DFT results

When gaseous Si(CH3)2(N(CH3)2)(OSi(OH)(OSiH3)2) is calculated with ωB97X-D3(BJ), the dipole moment is 1.39 D.

When an isolated system of one neutral hafnium atom and one neutral rhenium atom (μ < 0 if Re is δ−, lowest-energy electronic solution found) is calculated with scalar-relativistic r2SCAN, the dipole moment (1 Å apart) is -2.64 D, the dipole moment (1.1 Å apart) is -2.81 D, the dipole moment (1.2 Å apart) is -2.79 D, the dipole moment (1.3 Å apart) is -2.60 D, the dipole moment (1.4 Å apart) is -2.34 D and the dipole moment (1.5 Å apart) is -2.14 D.

We ran ωB97M-V without VV10//ωB97X-D3(BJ) on gaseous Mo(OAc)2 (name: bis(acetato)molybdenum) and found that its dipole moment is 0.00 D.

When gaseous Mg(iPr)2 is calculated with PBE0-D3(BJ), the dipole moment is 0.43 D, the HOMO energy is -5.58 eV, the calculated HOMO-LUMO gap is 4.88 eV, the zero-point energy is 481.4 kJ/mol, the standard entropy at 298 K is 435 J/(mol K) and the harmonic wavenumber of the strongest infrared band is 2976 cm-1.